Calculated properties

compound  space group  theory  result
panichiite (N₂H₈SnCl₆)  -  r²SCAN+rVV10  electric field gradient V_zz at Cl 15.9 ×10²¹ V/m²; quadrupole asymmetry parameter for chlorine 0.00; Cl NQCC (absolute value) 31.4 MHz; highest nuclear quadrupole resonance frequency of chlorine 15.7 MHz
AlFeV₆  Pm3̄  r²SCAN  formation energy -0.13 eV atom⁻¹
FeCo3  Pnma  r²SCAN  shortest Co–Co bond length 2.42 Å; NN Fe–Co separation 2.43 Å
Pd2Ag2Au7  Immm  r²SCAN  R(450 nm) 53 %; R(550 nm) 59 %; R(633 nm) 61 %; R(650 nm) 61 %